{"formula": "cubic Sn3La4", "sg": "I-43d, no. 220", "case": "calcium at the lanthanum position (Ca_La), dopant: Ca, 12.5%", "xc": "r2SCAN", "electronic density of states near the Fermi level (within about 0.4 eV) [states/eV per atom]": 0.637}
{"formula": "tetragonal Cs4O5At", "sg": "I4, no. 79", "case": "fluorine at the oxygen position (F_O) (site 2 of 2), 1 out of 15", "xc": "r2SCAN", "electronic density of states near the Fermi level (within about 0.4 eV) [states/eV per atom]": 0.198}
{"formula": "cubic Zn3Ti3N", "sg": "Fd-3m, no. 227", "case": "tin at the titanium position (Sn_Ti), 1 out of 12", "xc": "GAM", "electronic density of states near the Fermi level (within about 0.4 eV) [states/eV per atom]": 0.665}
{"formula": "ZrMoSeTe3", "sg": "P3m1", "xc": "optB88-vdW", "electronic density of states near the Fermi level (within about 0.4 eV) [states/eV per atom]": 0.412}
{"formula": "NbW3S7Se", "sg": "P3m1", "case": "Sb substituting for S (site 6 of 7), 1 in 21", "xc": "rev-vdW-DF2", "electronic density of states near the Fermi level (within about 0.4 eV) [states/eV per atom]": 0.359}
{"formula": "orthorhombic SnCuNi2", "sg": "Pmmm, no. 47", "xc": "LDA", "electronic density of states near the Fermi level (within about 0.4 eV) [states/eV per atom]": 0.574}
{"formula": "hexagonal CuAuBa", "sg": "P-6m2, no. 187", "case": "cadmium at the gold position (Cd_Au), 1 out of 8", "xc": "SG4", "remark": "doubtful", "electronic density of states near the Fermi level (within about 0.4 eV) [states/eV per atom]": 0.431}
{"formula": "trigonal Cu4Ba3P4", "sg": "P-3m1, no. 164", "case": "neutral interstitial phosphorus (P_i), 33-atom host supercell", "xc": "SOGGA", "electronic density of states near the Fermi level (within about 0.4 eV) [states/eV per atom]": 0.324}
{"formula": "CrSb3Se8", "sg": "R-3m", "xc": "mBEEF", "electronic density of states near the Fermi level (within about 0.4 eV) [states/eV per atom]": 0.296, "spin polarization around the Fermi energy [%]": -4.08, "maximum local spin moment [Bohr magnetons]": 2.957}
{"formula": "RuB", "sg": "P-6m2", "xc": "r2SCAN", "electronic density of states near the Fermi level (within about 0.4 eV) [states/eV per atom]": 0.284}
{"formula": "triclinic Cu5AgCo", "sg": "P1, no. 1", "case": "iron at the copper position (Fe_Cu) (next to 1 Ag, 1 Co and 10 Cu), 1 out of 20", "xc": "HISS", "electronic density of states near the Fermi level (within about 0.4 eV) [states/eV per atom]": 0.236, "spin polarization around the Fermi energy [%]": -5.51, "M_tot per cell [Bohr magnetons]": 3.549, "maximum local spin moment [Bohr magnetons]": 3.551}
{"formula": "A15 V3Au", "sg": "Pm-3n", "xc": "PBEsol", "electronic density of states near the Fermi level (within about 0.4 eV) [states/eV per atom]": 1.396}